[HSE] LiTlZnSe2 [C2/m, #12], (010) surface plane, film thickness 4.1 Å: calculated minimum direct band gap = 3.229 eV
[r²SCAN+SOC] BaScAs [P4/nmm], Sb substituting for As, 1 in 8: substitution energy = 0.62 eV
[HSEsol] TaNb2Mo3 [Amm2, #38], (010) surface plane, film thickness 8.0 Å (remark: doubtful: it includes the strain energy of another functional's geometry): surface energy per unit area = 3.46 J/m2
[GGA-PBEsol] Cd3Zn2Se2Te3 [Cm], Hg substituting for Cd (next to 4 Se), 1 in 9: substitution energy = 0.74 eV
[r²SCAN] Cu5Ge [Cmmm, #65], (100) surface plane, film thickness 5.5 Å: workfunction = 4.65 eV
[PET-MAD-S 1.6 (machine-learned potential)] BeZn3Te4 [P-43m, #215]: longitudinal wave velocity of the polycrystalline aggregate = 3.909 km s⁻¹, aggregate shear-wave velocity VS = 2.185 km s⁻¹, Debye temperature from elastic constants = 241.4 K
[r²SCAN] Ga4AsP2Bi [P-42m, #111]: density = 5.532 g/cm3, mean nearest-neighbour distance = 2.448 Å, unit cell dimension a = 5.716 Å, unit cell dimension c = 5.740 Å, mean bond length at the As site for 4-fold coordination = 2.478 Å, mean bond length at the P site for 4-fold coordination = 2.415 Å
[HSE] BaZrN2 [P4/nmm, #129], (100) surface plane, film thickness 8.3 Å: E_vac − E_CBM = 1.09 eV